Calculated properties

Q: What does GGA-PBEsol give for tetragonal Ta-Ti-Nb compound Ta2TiNb12 in I4/m?
A: The density of states within about 0.4 eV of the Fermi energy is 1.406 states/eV per atom, the arithmetic mean of the Voigt and Reuss shear moduli is 39.46 GPa, the Young's modulus (Voigt–Reuss–Hill average) is 110.4 GPa, the elastic stiffness c11 is 244.0 GPa, the elastic stiffness c12 is 162.7 GPa and the elastic stiffness c13 is 138.5 GPa.

Task: estimate the HSEsol result for hexagonal PtSc6SeS in P-6.
Answer: density of states within about 0.4 eV of the Fermi energy 0.714 states/eV per atom, frequency of the highest optical mode at Γ in the computed cell 283.6 cm^-1 and mixing energy relative to Sc6PtSe2 and Sc6PtS2 in the P-62m structure 1.364 meV per atom

Task: estimate the r²SCAN result for F_O (site 1 of 2) in monoclinic La6CN2O3 in C2/m (with 16.7% fluorine).
Answer: density of states within about 0.4 eV of the Fermi energy 0.287 states/eV per atom

Task: estimate the OFR2 result for monoclinic barium calcium nitride (BaCaN4) in C2.
Answer: density of states within about 0.4 eV of the Fermi energy 0.483 states/eV per atom

Q: What does r²SCAN give for rhombohedral platinum aluminum silicide (PtAl4Si) in R-3m?
A: The density of states within about 0.4 eV of the Fermi energy is 0.310 states/eV per atom.

Q: What does HSE06 give for Pt_Co× (site 3 of 5) in monoclinic Co-Pt compound Co5Pt7 in Cm (36-site supercell) (remark: doubtful: the cells may be in different spin or electronic states, so their differences needn't come from the stated change)?
A: The density of states within about 0.4 eV of the Fermi energy is 0.364 states/eV per atom, the spin polarization around the Fermi energy is -13.46 %, the total spin moment per cell is 36.84 Bohr magnetons and the maximum site-projected spin moment is 2.428 Bohr magnetons.

Task: estimate the r2SCAN+rVV10 result for Pd substituting for Si (9-fold site) in Nb5Si3 in Fmmm (1 in 12).
Answer: density of states within about 0.4 eV of the Fermi energy 0.378 states/eV per atom

Q: What does r²SCAN give for monoclinic La-Pd-Cu compound LaPd8Cu4 in C2/m?
A: The density of states within about 0.4 eV of the Fermi energy is 0.670 states/eV per atom.

Task: estimate the r²SCAN result for Zn_Fe in tetragonal Cr-Fe-Pt compound CrFePt6 in P4/mmm (on 1 of 4 sublattice sites).
Answer: density of states within about 0.4 eV of the Fermi energy 0.921 states/eV per atom, spin polarization around the Fermi energy 32.31 %, total spin moment per cell 27.15 Bohr magnetons and maximum site-projected spin moment 3.539 Bohr magnetons

Q: What does r²SCAN give for tetragonal Hf-Ru compound Hf2Ru in I4/mmm?
A: The density of states within about 0.4 eV of the Fermi energy is 0.927 states/eV per atom.

Q: What does SG4 give for Sn_As× (site 1 of 2) in orthorhombic Sn4As3S in Cmmm (32-site supercell)?
A: The density of states within about 0.4 eV of the Fermi energy is 0.431 states/eV per atom.

Q: What does r²SCAN give for In_Sn (site 1 of 3) in orthorhombic gold tin antimonide (AuSn4Sb3) in Pmn21 (on 1 of 16 sublattice sites)?
A: The density of states within about 0.4 eV of the Fermi energy is 0.214 states/eV per atom.